DFT results

Crystal, Space group, Case, Theory, Remark, Result
AlCu5Ni2Pt2, No. 5, "Au at the Cu position (Au_Cu) (next to 2 Al, 6 Cu, 2 Ni and 2 Pt), 1 in every 15 substituted", HSE06 hybrid DFT, -, density of states N(E) averaged over approximately EF ± 0.4 eV 0.344 states/eV per atom
BiRh2MgO6, No. 146, "N at the O position (N_O) (3-fold site), 1 in every 24 substituted", DFT (PBEsol), -, substitution energy E_sub 2.84 eV
Pb4Ca2TeSe3S2, No. 25, -, r2SCAN-L, -, harmonic mean of the directional hole effective masses 0.172 m_e; median of the energy distribution of optical transitions 3.479 eV
Ca2PbBr6, -, sheet, r2SCAN+rVV10, -, electron affinity 3.34 eV
Cd6MgSe6Te, No. 160, "neutral Cd monovacancy (V_Cd) (site 6 of 6), cell size N_atoms = 42", HSE06 hybrid DFT, "doubtful: the run may have ended in a false, metastable or unconverged electronic or spin state", calculated largest energy gap near the Fermi level 1.220 eV; calculated energy gap between occupied and unoccupied states 0.000 eV
CuPt3Co2, No. 123, "(101)-oriented surface, film thickness 7.8 Å", HSE06 hybrid DFT, -, net spin moment 0.92 μ_B/atom
Ta2PdAl3, P63/mmc, "neutral Pd-on-Al antisite, 36-atom cell, from the pure elements", HSE06 hybrid DFT, doubtful: it includes the strain energy of another functional's geometry, defect formation energy 0.44 eV
GaCuMn, -, "(11-20) film, around 8 Å in thickness", HSE06 hybrid DFT, -, net spin moment 1.33 μ_B/atom
LuNaSe2, No. 166, "(11-20)-oriented surface, film thickness 10.0 Å", AM05, -, ionization potential (IP) 4.36 eV
GaAl5PAs5, Pmm2, "neutral As vacancy (site 4 of 5), 24-atom cell, from the pure elements", r2SCAN+D4, -, defect formation energy 4.34 eV
GaCo3Ge2, No. 191, "neutral Ge monovacancy (V_Ge), cell size N_atoms = 36", EV93, -, density of states N(E) averaged over approximately EF ± 0.4 eV 0.848 states/eV per atom; spin polarization near EF -38.50 %; highest spin moment of any atom 1.176 Bohr magnetons
Al2PBi, I-42d, "O substituting for P, 1 in 8", MACE-MPA-0 (machine-learned potential), -, substitution energy E_sub -2.04 eV
Al11ZnTi4, No. 99, "Cd at the Al position (Cd_Al) (site 4 of 7), doped with 9.09% cadmium", DFT (PBEsol), -, density of states N(E) averaged over approximately EF ± 0.4 eV 0.412 states/eV per atom
Sn3S2Se4, -, "neutral Sn-on-Se antisite (Sn_Se) (site 2 of 2) in a sheet, cell size N_atoms = 27", LAK, doubtful, electron affinity 4.59 eV
Co4Zn, I4/m, "(101) surface, 8.9 Å film", r2SCAN meta-GGA, -, mean distance to the closest neighbouring atom 2.390 Å; z_max − z_min of the slab's atomic positions 8.028 Å; separation of the closest pair of atoms 2.350 Å
LaAg2Zn, R-3m, "neutral Zn-on-La antisite, 32-atom cell", HSE06 hybrid DFT, -, density of states N(E) averaged over approximately EF ± 0.4 eV 0.493 states/eV per atom